Simulation summary

Task: estimate the r2SCAN meta-GGA result for Al in Fm-3m (under a constant hydrostatic pressure of 4 GPa, in tension along [111], other stresses relaxed, stress and strain counted from the hydrostatic state).
Answer: true stress at 1% tensile strain 1.46 GPa, true stress at 2.5% tensile strain 3.46 GPa, true stress at 5% tensile strain 6.37 GPa, true stress at 7.5% tensile strain 8.89 GPa, true stress at 10% tensile strain 11.0 GPa and true stress at 12.5% tensile strain 12.7 GPa

Q: What does DFT (PBEsol) give for TaN (tantalum mononitride) in No. 187 (WC-type, [0001] tension under a constant hydrostatic tensile stress of 2 GPa, other stress components relaxed, stress and strain relative to the hydrostatic state)?
A: The true stress at 1% tensile strain is 7.67 GPa, the true stress at 2.5% tensile strain is 18.5 GPa, the true stress at 5% tensile strain is 34.9 GPa, the true stress at 7.5% tensile strain is 49.5 GPa, the true stress at 10% tensile strain is 62.5 GPa and the true stress at 12.5% tensile strain is 73.9 GPa.

Task: estimate the DFT (PBEsol) result for InSb (indium(III) antimonide) in No. 216 (stretched along [100], otherwise unconstrained).
Answer: true stress at 1% tensile strain 0.38 GPa, true stress at 2.5% tensile strain 0.99 GPa, true stress at 5% tensile strain 2.05 GPa, true stress at 7.5% tensile strain 3.16 GPa, true stress at 10% tensile strain 4.25 GPa and true stress at 12.5% tensile strain 5.32 GPa

Q: What does DFT (PBEsol) give for GaAs (gallium(III) arsenide) in No. 216 (constant hydrostatic P = −2 GPa, tension ∥ [111], other σij relaxed, σ and ε referenced to the state under P alone)?
A: The true stress at 1% tensile strain is 1.18 GPa, the true stress at 2.5% tensile strain is 2.89 GPa, the true stress at 5% tensile strain is 5.48 GPa, the true stress at 7.5% tensile strain is 7.63 GPa, the true stress at 10% tensile strain is 9.26 GPa and the true stress at 12.5% tensile strain is 10.3 GPa.